AgTa2Te4 (space group C2/m, #12); HSE06; density 9.12 g/cm³; energy above competing phases 45 meV/atom
1T-HfS2 (space group P-3m1); r2SCAN+rVV10; density 6.02 g/cm³; energy above competing phases -87 meV/atom; cohesive energy 6.10 eV/atom; vs measured: density = 6.03 g/cm³
VCr2C2 (space group Cmcm); r2SCAN; density 6.18 g/cm³; energy above competing phases 79 meV/atom; states at Fermi level 0.60 per eV per atom
ScNiCu2 (space group R-3m, #166); r2SCAN; density 7.00 g/cm³; energy above competing phases 60 meV/atom; cohesive energy 4.37 eV/atom; states at Fermi level 0.62 per eV per atom
Ca3Hf2O7 (space group Cmc21); r2SCAN; density 6.13 g/cm³; energy above competing phases 20 meV/atom; cohesive energy 6.80 eV/atom
melilite-type Ba2MgGe2O7; r2SCAN+rVV10; density 4.78 g/cm³; energy above competing phases -9 meV/atom; cohesive energy 5.51 eV/atom
Cu7InCr8O32 (space group P-1, #2); r2SCAN+U; density 4.30 g/cm³; energy above competing phases 14 meV/atom; states at Fermi level 0.21 per eV per atom
LiMg24Ni7O32 (space group P4/mmm, #123); r2SCAN+U; density 4.27 g/cm³; energy above competing phases 4 meV/atom
LaMgGa3 (space group I-4m2, #119), spin-unpolarized; r2SCAN+rVV10; density 5.91 g/cm³; cohesive energy 3.60 eV/atom; states at Fermi level 0.451 per eV per atom
ScTi2O5 (space group Cc, #9); r2SCAN+U; density 4.07 g/cm³; energy above competing phases 18 meV/atom
Ca2ZrO4 (space group Pbam, #55); r2SCAN; density 4.22 g/cm³; energy above competing phases -7 meV/atom; cohesive energy 6.53 eV/atom
V2Mn4Al3 (space group P-3m1, #164); r2SCAN; density 5.34 g/cm³; energy above competing phases 15 meV/atom; cohesive energy 4.00 eV/atom; states at Fermi level 0.44 per eV per atom
CaTi3Bi4 (space group Fmmm, #69); r2SCAN; density 8.68 g/cm³; energy above competing phases -51 meV/atom; cohesive energy 3.61 eV/atom; states at Fermi level 0.34 per eV per atom
Cu2CdSiSe4 (space group I-42m, #121); r2SCAN; density 5.42 g/cm³; energy above competing phases -3 meV/atom; cohesive energy 3.43 eV/atom
HfRuB2 (space group Pnma, #62); r2SCAN; density 11.13 g/cm³; cohesive energy 7.04 eV/atom; states at Fermi level 0.178 per eV per atom
Pd5HgP (space group P4/mmm); r2SCAN; density 11.57 g/cm³; energy above competing phases -32 meV/atom; cohesive energy 3.89 eV/atom; states at Fermi level 0.35 per eV per atom
KAuO (space group I4/mmm); r2SCAN; density 6.44 g/cm³; energy above competing phases -57 meV/atom; cohesive energy 3.33 eV/atom
Hf3Fe8Ga (space group R3m, #160); r2SCAN; density 10.40 g/cm³; energy above competing phases 37 meV/atom; cohesive energy 5.14 eV/atom; states at Fermi level 0.52 per eV per atom
Ta5Ni8 (space group R-3m, #166); r2SCAN; density 13.21 g/cm³; energy above competing phases 88 meV/atom; cohesive energy 6.15 eV/atom; states at Fermi level 0.76 per eV per atom
rock-salt CaPo; r2SCAN+rVV10; density 6.02 g/cm³; energy above competing phases -429 meV/atom; cohesive energy 3.96 eV/atom; vs measured: density = 6.04 g/cm³ (halite type)
Sc4SbTe3 (space group R-3m, #166); r2SCAN+rVV10; density 5.64 g/cm³; energy above competing phases 58 meV/atom; cohesive energy 4.66 eV/atom; states at Fermi level 0.60 per eV per atom
TiRh3Zn2 (space group Cmmm, #65); r2SCAN+rVV10; density 9.98 g/cm³; energy above competing phases -5 meV/atom; cohesive energy 5.03 eV/atom; states at Fermi level 0.26 per eV per atom
Hg16Cd15TcO16Se16 (space group P1, #1); r2SCAN; density 7.82 g/cm³; cohesive energy 2.41 eV/atom
Mn6Zn2CN (space group P4/mmm); r2SCAN; density 6.42 g/cm³; energy above competing phases -7 meV/atom; cohesive energy 3.72 eV/atom; states at Fermi level 0.36 per eV per atom